| Formula | Symmetry | System | Method | Remark | Result |
|---|---|---|---|---|---|
| NiO2 | I41/amd | - | r2SCAN meta-GGA | doubtful: it includes the strain energy of another functional's geometry | formation energy -0.6 eV per atom |
| tetragonal intermetallic CeIrAl4Ga2 | P4/mmm | 3 GPa | r2SCAN meta-GGA | - | volume 18 Å³ per atom |
| trigonal hafnium nickel silicide (Hf2Ni3Si4) | P-3m1 | - | AM05 | - | density of states within about 0.2 eV of the Fermi level 0.358 states/eV per atom |
| C2H4N2S2 | P21/c | - | r2SCAN+D3(BJ) | without LO-TO splitting | highest zone-center phonon frequency 3239 cm⁻¹ |